Simulation summary

Task: estimate the r2SCAN+U result for MnCa4O5 in C2/m.
Answer: calculated density 3.72 g/cc and signed distance to the hull of all other phases (positive above) 17 meV atom⁻¹

Q: What does G₀W₀@HSE06 give for AuK3O in Pm-3m (start: HSE06)?
A: The lowest direct HSE06+G0W0 bandgap is 2.23 eV and the difference between the lowest direct and fundamental band gaps (E_dir − E_g) from G₀W₀ on top of HSE06 is 0.06 eV.

Task: estimate the r2SCAN meta-GGA result for CrAl2Se4 in C2/m.
Answer: formation energy from the elements -0.9 eV atom⁻¹

Q: What does r2SCAN+D4 give for C2N3Cl3 in Cmc21?
A: The computed direct band gap is 3.95 eV.

Q: What does DFT (PBE) give for IrRe3 in P63/mmc?
A: The bulk modulus B_0 is 362 GPa.

Task: estimate the r2SCAN meta-GGA result for Na5RbO3 in P4/nmm.
Answer: formation energy from the elements -1.3 eV atom⁻¹

Q: What does r2SCAN meta-GGA give for LiY2CuSe4 in R-3m?
A: The calculated density is 5.07 g/cc, the signed distance to the hull of all other phases (positive above) is 21 meV atom⁻¹ and the cohesive energy is 4.66 eV atom⁻¹.

Task: estimate the r2SCAN meta-GGA result for Ru2Gd5O12 in C2/m.
Answer: transport spin polarization for the optimal current direction 0.0 %, maximum altermagnetic spin splitting 0.00 eV and avg. altermagnetic splitting ΔE_avg 0.000 eV

Task: estimate the r2SCAN meta-GGA result for HfRuSi in P-62m.
Answer: bulk modulus B_0 214 GPa

Q: What does r2SCAN meta-GGA give for Mo2NbO8 in Cm?
A: The calculated density is 4.50 g/cc, the signed distance to the hull of all other phases (positive above) is 35 meV atom⁻¹, the cohesive energy is 6.00 eV atom⁻¹ and the density of states at the Fermi energy is 0.11 per eV per atom.

Q: What does r2SCAN meta-GGA give for NiPtAs in P-62m?
A: The atomic volume is 14 Å³ per atom.

Task: estimate the r2SCAN meta-GGA result for Pd3Rh5P4 in P-43m.
Answer: atomic volume 14 Å³ per atom